Simulation summary

Crystal  Space group  System  Theory  Remark  Result
amorphous In-Ga oxide (In:Ga = 1:2)  -  In atom (neighbours O at 2.07, 2.09, 2.15, 2.20 and 2.23 Å; nearest metal Ga at 3.18 Å), defect-free, quenched sample 4  HSE06 ΔSCF on r2SCAN geometries  not checked against measurements; a learned potential made the glass  ΔBE(In 3d) relative to the In mean in the defect-free film 0.01 eV
reaction H2* → 2 H* on Al-terminated Al3Ti(110) precovered with 21.4 H per nm²  -  supercell area of 1.4 nm²  harmonic transition-state theory on rev-vdW-DF2  this method missed its lab check on clean surfaces' barriers; the barrier may be too high, as the path starts above the reactants' lowest state; the layer rearranges into a higher form than its reference, and a lower one may exist; DFT didn't follow the whole path  log10 of the forward rate constant in s⁻¹ at 200 °C -4.9; log10 of the forward rate constant in s⁻¹ at 300 °C -2.3; log10 of the forward rate constant in s⁻¹ at 400 °C -0.4; log₁₀ of the reaction probability per gas-surface collision at 300 °C, without blocking by the layer -14.7
bare Cu(111)  -  Cl atom (bonded to 3 Cu of the surface) of the adsorbed product of the step WCl5 → WCl4* + Cl*, coverage 1.14 per nm²  r2SCAN on r2SCAN+rVV10 geometries  may be in another magnetic state; the product may have lower forms  Bader atomic charge q(Cl) in the electronic ground state -0.53 e; Q$_{Bader}$ of Cl (final state, incl. core-hole charge) -0.01 e; extra electrons in the adsorbate's Bader volumes with the core hole relative to the ground state (overestimate of charge transfer) 0.66
AlAs (space group F-43m) doped with 6.8×10²⁰ cm⁻³ Ge occupying 3.12% of the Al sublattice  -  neutral dopants on a regular lattice, r2SCAN cell of the dopant-free crystal, SOC off  TASK on r2SCAN geometries  not checked against measurements  computed band centre of the majority-spin Ge s impurity band in the band gap above the VBM 1.99 eV; computed onset of the majority-spin Ge s-derived gap state above the VBM 1.77 eV; computed top of the spin-majority Ge s states within the gap relative to the valence band maximum 2.06 eV; occupancy of the majority-spin in-gap Ge s level 98 %; Ge site projection of the spin-majority Ge s-derived gap state 31 %
bare, unpassivated (10$\bar{1}$0) GaN  -  surface Ga atom (bonded to H and 3 N; 0.1 Å above the adsorbate-free surface's top heavy atom) beside reacted GeH4 (split into GeH3 (on N) and H (on Ga)), surface coverage 1.01 nm⁻²  r2SCAN on r2SCAN+rVV10 geometries  other products may be lower  Bader atomic charge q(Ga) in the electronic ground state 1.46 e; Q$_{Bader}$ of Ga (final state, incl. core-hole charge) 1.78 e
reaction Ru(C6H6)(chd)* → Ru(chd)* + C6H6* on Ru(10-15) precovered with 5.9 NH per nm²  -  1.69 nm² cell, chd: 1,3-cyclohexadiene  harmonic transition-state theory on RPBE//rev-vdW-DF2  the layer rearranges into a higher form than its reference, and a lower one may exist; the search may have missed a lower arrangement of the layer; may be too fast, as any rise to the separated fragments isn't counted; the reactant is unbound in this method, so this means little  log10 of the forward rate constant in s⁻¹ at 200 °C 6.7; log10 of the forward rate constant in s⁻¹ at 300 °C 7.9; log10 of the forward rate constant in s⁻¹ at 400 °C 8.7
OsAl  Pm$\bar{3}$m  vacancy-mediated Ta diffusion, replacing aluminum, with an aluminum-site vacancy as its partner  r2SCAN  in the lowest pair an atom of Os has filled the Al vacancy and left its own site empty  Bader charge on Ta in the most stable configuration 1.51 e; μ(Ta) in the lowest-energy state 0 Bohr magnetons; relaxation volume in the lowest-energy state 3.7 Å^3; nearest tantalum-osmium separation in the lowest-energy state 2.63 Å; nearest tantalum-aluminum separation in the lowest-energy state 2.94 Å
second transition state in the aqueous oxidation of the Ge-Ge bond of GeH2(OH)-GeH3 (a cluster model of germanium) by ClO⁻  -  3 further explicit waters, etchant at 1 mol/L, multistep oxidation; at this point: Ge-O forms, Ge-Ge breaks and O-Cl breaks  B3LYP-D4/C-PCM  -  Ge-Ge bond distance (bond to the leaving group) 2.578 Å; imaginary-mode frequency ν$_{i}$ (magnitude) 414 cm⁻¹